DFT results

Crystal	Space group	System	Theory	Remark	Result
first intermediate in the aqueous cleavage of the Si-O bond of Si(OH)2F-OSi(OH)3 (a cluster model of SiO2) by water (helped by F⁻)	-	3 further explicit waters, etchant at 1 mol/L, associative path; at this point: adduct	ωB97M-V/SMD//B3LYP-D4	-	WBI of the Si–O bond to the leaving group 0.68; IAO atomic charge at the Si centre 1.93 e; IAO atomic charge on the departing O atom -1.03 e
2H-tungsten(IV) sulfide	P63/mmc	C interstitial	r²SCAN+rVV10 with HSE06 band edges	a lower state may be missing	highest stable defect charge state 0.00 e; lowest thermodynamically stable charge state -2 e
wurtzite Al0.75Sc0.25N co-doped with Mg (2.08% of cation sites) and Si (2.08% of cation sites)	-	zero stress, one Al34Sc12SiMgN48 special quasirandom structure (SQS)	hybrid DFT (HSE06)	the same calculation in r2SCAN+rVV10 missed its lab check	εxx^∞ (x ⊥ c) 4.60; ε∞ (E ∥ c) 4.80
CrB-type niobium monoboride	-	single-crystalline, (001) top surface, in-plane current with I ⟂ [100], specularity parameter p = 0 at all surfaces	r²SCAN + a Boltzmann size-effect model	not checked against measurements; its bulk resistivity comes from a calculation that missed its lab check	295 K resistivity of a 5 nm-thick film 21.3 μΩ cm; 295 K resistivity of a 10 nm-thick film 15.4 μΩ cm; 295 K resistivity of a 20 nm-thick film 12.0 μΩ cm
monoclinic hafnium(IV) oxide	-	O self-interstitial, charge +1, spin 1/2, about C1 symmetry, nucleus: O with 1 O at 1.38 Å and 3 Hf at 2.17 to 2.77 Å, part of the defect and with the most spin	hybrid DFT (HSE06)	-	isotropic part of the ¹⁷O hyperfine tensor -43.7 MHz; oxygen-17 anisotropic hyperfine constant b, defined by A∥ = a + 2b -102 MHz; spin-up minus spin-down electron count in the atom's Voronoi cell 0.551 electrons; s-projected spin magnetization within the atom's PAW sphere 0.009 electrons; Np↑ − Np↓ in the atom's PAW sphere 0.503 electrons
*CCHCHCHCH(C)O + *O → *CCHCCHCH(C)O + *OH on Ru(10-15)	-	-	optB88-vdW//rev-vdW-DF2	the same calculation in rev-vdW-DF2 missed its lab check; a much lower path may exist	activation energy relative to the separately adsorbed reactants 2.05 eV
titanium disilicide	Fddd	Re substituting for Si, a < b < c	DFT (r2SCAN)	not checked against measurements	defect formation energy relative to the lowest-energy Re site at the Ti-rich limit where a native defect becomes spontaneous 0.38 eV; defect formation energy relative to the lowest-energy Re site at the Si-rich limit where a native defect becomes spontaneous 5.87 eV; E_f − E_f,min for Re sites at mid-range chemical potentials 3.13 eV
gaseous Ge(SH)2	-	name: bis(sulfanyl)germanium	binary-encounter-Bethe (BEB) theory on Hartree-Fock orbitals with an ωB97M-V threshold	not checked against measurements	peak value of the total electron ionisation cross-section Q_ion 11.7 Å²; electron ionization (EI) cross-section peak energy 58 eV
the Σ73 (1 1 12)[1-10] symmetric tilt grain boundary in bcc Mo	-	-	r²SCAN + Landauer transport	this method missed its lab check; may depend on the cell's size	RA product 0.508 fΩ m²; electron reflection coefficient R (mean) 38.6 %; Landauer conductance per unit cross-sectional area 0.7593 ×10¹⁵ S/m²
the gas-phase dissociation [(GaI3)2]⁺ (rearranged) → GaI3⁺ + GaI3	-	-	ωB97M-V//ωB97X-D3(BJ)	not checked against measurements	energy of dissociation at 0 K 1.62 eV
decomposition of adsorbed Ti(CH3)2 to adsorbed Ti(CH2)(CH3) and adsorbed H on silicon-terminated TiSi(210) (indexed with b < c < a)	-	-	rev-vdW-DF2	this method puts whole depositions too far uphill	energy of reaction with all species adsorbed separately 0.33 eV
Ir3Si	I4/mcm	r2SCAN structure	LAK	-	ρλ along the a axis at constant λ 19.4 ×10⁻¹⁶ Ω m²; ρ₀λ product along c (constant mean free path approximation) 18.7 ×10⁻¹⁶ Ω m²; ρλ (constant λ, from direction-averaged σ) 19.1 ×10⁻¹⁶ Ω m²
moly disilicide	-	(4 3 -1) face, C11b structure, unreconstructed, vicinal to (110), third lowest-energy edge termination in PBEsol at midway chemical potentials, whose least coordinated atom is Mo with 5 neighbours, with 1 fewer Si atom per period than the crystal and its terraces would have	RPBE on rescaled PBEsol geometries	not checked against measurements	surface energy (chemical potentials midway between the pure elements' limits) 2.32 J/m^2
first intermediate in the aqueous cleavage of the Sn-O bond of Sn(OH)3-OSi(OH)3 (a cluster model of a silicate of Sn) by H3PO4	-	3 further explicit waters, etchant at 1 mol/L, a path on which the metal first binds the new group; at this point: with the bond whole and a new group other than water on the metal	B3LYP-D4/C-PCM	-	Sn–O_LG distance (LG: leaving group) 2.016 Å
amorphous SiO2 surface bearing 4.1 OH groups per nm²	-	reaction Ru(acac)2(CO)2 → Ru(acac)2(CO)* + CO (Ru(acac)2(CO)2 = bis(acetylacetonato)dicarbonylruthenium) at a full inhibitor layer of acetic acid (bound by AcOH + OH* → C2H3O2* + H2O; 3.4 per nm²), 1.45 nm² supercell, gas pressure 10 Pa	transition-state theory on ωB97M-V//r²SCAN+rVV10	not checked against measurements; one patch of a glass that a learned potential made; the separated products may be too high; the slab has a lower form; with estimated vibrations	Arrhenius activation energy for desorption of the gaseous product at 250 °C 0.42 eV; 250 °C desorption rate constant of the gaseous product, as log10(k/s⁻¹) 11.8
gaseous GaC4H13N2 in the saturated vapor over solid Ga2(C2H7N2)2(Me)4 (C2H7N2 has SMILES CN(C)[NH-])	-	molecular crystal in the P-1 structure, primitive cell of 1 formula unit	r²SCAN-D4//rev-vdW-DF2	the same calculation in rev-vdW-DF2 missed its lab check on differences between like compounds; melting and decomposition are ignored; this method overstates metal-organics' vapor pressures, on average over tenfold	mole fraction at T(P_vap = 1 Torr) 1.1e-07
a-Si3N4 slab terminated by NH2 (4.3 nm⁻²) and NH (4.3 nm⁻²)	-	tetrakis(ethylmethylamido)hafnium adsorbed on a full inhibitor layer of acetic acid (bound by AcOH + NH2* → C2H3O2* + NH3; 4.3 per nm²), 1.16 nm² supercell, gas pressure 10 Pa	transition-state theory on ωB97M-V//r²SCAN+rVV10	not checked against measurements; crowded by its periodic images; one patch of a glass that a learned potential made; the slab has a lower form; with estimated vibrations	log10 θeq of the intact molecule at 250 °C, neglecting reactions -6.7
unpassivated RuO2(110) surface	-	1.18 nm^2 surface supercell	r²SCAN+rVV10	-	work function (WF) 5.67 eV
tricarbonyl(1,3-cyclohexadiene)ruthenium adsorbed on TiN(111), with a full layer of O in the places of the next N	-	adsorbed without dissociation, 1.08/nm²	r²SCAN+rVV10	an idealized termination	deformation energy of the substrate 0.01 eV; deformation energy of the adsorbate 0.01 eV; adsorbate-surface interaction energy relative to the deformed fragments -0.62 eV; non-local dispersion part of the adsorption energy -0.50 eV
reaction of the HF2⁻ anion with Si(OH)3–OSi(OH)3 (model compound for SiO2) that cleaves the Si–O linkage in water	-	3 additional explicit water molecules, 1 M etchant, associative mechanism	DLPNO-CCSD(T)/CBS//B3LYP-D4 plus ωB97M-V/SMD solvation	this method missed its lab check	complexation free energy at 25 °C (reactant complex minus separated reactants) -3.6 kJ/mol; relative Gibbs energy of TS1 (Si-F bond forming and H transfer, 25 °C, separated reactants taken as zero) 48.0 kJ/mol; G(first intermediate, adduct) − G(separated reactants) at 25 °C 25.3 kJ/mol; TS2 free energy referenced to the free reactants (H-transfer step, T = 25 °C) 32.9 kJ/mol; Gibbs free energy change from the separated reactants to the second intermediate, an adduct, at 25 °C 30.2 kJ/mol; Gibbs free energy change from the isolated reactants to transition state 3 (silicon–oxygen bond scission) at 25 °C 38.5 kJ/mol
perovskite CaTiO3:Sc,Ta (1 Sc_Ti + 1 Ta_Ti per 8 f.u.)	-	lowest-energy configuration found, zero stress, space group P1, pseudocubic axes with a ≤ b ≤ c	DFT-PBEsol	the same calculation in r2SCAN+rVV10 missed its lab check; the cell is polar, so this may be a frozen ferroelectric's response	a-axis soft-mode frequency 51 cm-1; wavenumber of the soft transverse optical phonon polarised along b 51 cm-1; soft-mode wavenumber along c 70 cm-1; relative weight of the soft mode in the phonon part of the permittivity (E ∥ a) 0.18; relative contribution of the soft mode to the lattice dielectric constant along b 0.49; c-axis soft-mode contribution normalized to the c-axis ionic dielectric constant 0.39
reaction of the OH⁻ anion with Ge(OH)3–OGe(OH)3 (model compound for GeO2) that cleaves the Ge–O linkage in water	-	3 additional explicit water molecules, 1 M etchant, associative mechanism	PBE0-D3(BJ)/SMD//B3LYP-D4	this method missed its lab check	complexation free energy at 25 °C (reactant complex minus separated reactants) -28.9 kJ/mol; relative Gibbs energy of TS1 (Ge-O bond forming and H transfer, 25 °C, separated reactants taken as zero) -6.8 kJ/mol; ΔG(separated reactants → intermediate adduct) at 25 °C -31.8 kJ/mol; ΔG_TS2 relative to the free reactants (Ge-O breaking, T = 25 °C) 4.5 kJ/mol; product-complex free energy at 25 °C, referenced to the free reactants -24.9 kJ/mol
initially clean wurtzite ZnO(10-10) surface after adsorption of 1.5 HF molecules per nm²	-	removal of one surface atom as ZnF2(g), 1.34 nm^2 surface supercell	r²SCAN+rVV10	not checked against measurements; an upper bound	energy cost of removal at the easiest site found, with any ligands abstracted from the surface 3.83 eV
GaN with 8.33% cation-site Sc doping in the layered-hexagonal (h-BN-type) phase, layers held planar	-	in-plane lattice fixed to that of wurtzite (0001) at 0% biaxial strain, one Ga44Sc4N48 special quasirandom structure	r²SCAN+rVV10	not checked against measurements	ΔE vs. wurtzite film 514.4 meV per formula unit
clean Ir(111) surface	-	surface Ir atom (bonded to 9 Ir, and to Al of the adsorbate; level with the adsorbate-free surface's top heavy atom) beside intact adsorbed AlEt3, areal coverage of 0.98 per square nanometer	r²SCAN on r²SCAN+rVV10 geometries	partly dissociated, with a bond stretched by over 18%	Bader charge on Ir in the ground state -0.50 e; QTAIM charge of Ir in the presence of the core hole, including the hole's charge -0.60 e
amorphous Ga2O3	-	O atom (bonded to 3 Ga at 1.83 to 1.98 Å), defect-free, quenched sample 2	DFT (r2SCAN)	such values missed their lab check; a learned potential made the glass	¹⁷O quadrupolar coupling constant C_Q 5.20 MHz; asymmetry ηQ of the quadrupole coupling tensor 0.32
zinc-blende InP	F-43m	interstitial H, net spin 1 μB at charge 0 and 0 μB at charge -1, in a metastable form at charge 0	hybrid DFT (HSE06)	one charge is never the lowest (negative U)	transition level ε(0/-) measured from the VBM 0.53 eV; transition level ε(0/-) measured down from the CBM 0.82 eV
free-standing (0001) film of 4 cation layers cut from layered hexagonal (P63/mmc) GaN	-	pristine surface, indexed using lattice parameters 3.3, 3.3 and 4.7 Å	r²SCAN+rVV10	the same calculation in HSE06 missed its lab check; the k-mesh can miss a band edge	ionization energy from the bulk VBM at the surface with the higher vacuum level 5.02 eV; bulk-based ionization potential (IP) of the surface with lower E_vac 5.00 eV
In2O3 (Ia-3) doped with tungsten to 9.5×10²⁰ cm⁻³ (3.12% of the indium sites)	-	neutral dopant in a periodic supercell, site coordinated by 6 O, undoped r2SCAN lattice parameters, site symmetry 2, without SOC	TASK on r²SCAN geometries	not checked against measurements; another form is close in energy, and other methods may prefer it	height of the Fermi level above the conduction band bottom for rigid-band doping of the pure crystal to the same free-electron density 1.110 eV; density of states at the Fermi energy for a rigid-band model of the pristine host with equal electron density 1.6e+21 per eV per cm³
[Cu(H3SiO4)(H2O)5]+ in aqueous media	-	octahedral, doublet, ligand bound by 1 O, protonated at O ×3; ligand, in any protonation state: silicate	B3LYP-D4/C-PCM with no outer waters	-	r(O–H) for the most positive H 0.972 Å; zero point energy EZP 446.7 kJ/mol; coordination number of Cu 6
TiB	Pnma	-	LAK	not checked against measurements	ρλ along the a axis at constant λ 18.3 ×10⁻¹⁶ Ω m²; resistivity–mean free path product for transport along b, constant-λ approximation 6.04 ×10⁻¹⁶ Ω m²; ρ₀λ product along c (constant mean free path approximation) 15.5 ×10⁻¹⁶ Ω m²; orientation-averaged ρ₀λ figure of merit in the constant-mean-free-path approximation 10.5 ×10⁻¹⁶ Ω m²
wurtzite AlN	P63mc	interstitial Li, in the lowest form on its migration path	DFT-PBEsol	not checked against measurements	algebraically smallest eigenvalue of Pij, the elastic dipole tensor, in the +1 charge state with EF at the valence-band edge (positive if the crystal expands) 2.5 eV; middle principal elastic dipole moment at charge +1, Fermi level at VBM (sign convention: positive expands the crystal) 2.5 eV; highest principal component of the elastic dipole tensor, P_max (charge state +1, Fermi level at the valence band maximum, positive for expansion of the host) 10.2 eV